{"compound": "CoRh", "space_group": "P-6m2, No. 187", "method": "DFT (PBE)", "remark": "without LO-TO splitting", "top zone-centre optical mode [1/cm]": 260}
{"compound": "Ni2GeNb", "space_group": "Pmmn, No. 59", "method": "MACE-MPA-0 (machine-learned potential)", "remark": "without LO-TO splitting", "top zone-centre optical mode [1/cm]": 282}